clean amorphous InGaZnO4, Si atom (bonded to H and 3 N, and to O of the surface) of intact adsorbed SiH(NMe2)3, adsorbed at a surface density of 0.86 × 10¹⁴ per cm² | HSE06 ΔSCF on r2SCAN+rVV10 geometries (remark: not checked against measurements; one small patch, and a learned potential made the glass; at best metastable, as a reacted form is lower; a bond of the surface opens) | core-level Si 2p3/2 binding-energy shift (relative to Si bonded to H and 3 N in gaseous SiH(NMe2)3): 0.92 eV
the reactant complex of the gas-phase reaction MoO2Br2 + SiH(OSiH3)3 → MoH(O)2Br + SiBr(OSiH3)3, singlet; second reactant: a molecular model of a hydride; surface modeled: silica | r2SCAN-D4//ωB97X-D3(BJ) (remark: not checked against measurements) | H(298 K) − ΣH(free reactants, 298 K): -19.5 kJ mol⁻¹